rev-vdW-DF2 run on SiHCl₃/NiSi(111) adsorption system (Ni/Si-terminated, 2.6 PF₃/nm² preadsorbed), 1.16 nm² cell finished: longest Cl-Si bond length within the adsorbate = 2.06 Å, Si-H bond length within the adsorbate = 1.48 Å
rev-vdW-DF2 run on SiCl4 adsorbed on Si-terminated MnP-type RhSi(011) (axes b < a < c) precovered with 3.8 PF3 per nm², 1.58 nm² cell finished: longest Cl-Si bond length within the adsorbate = 2.04 Å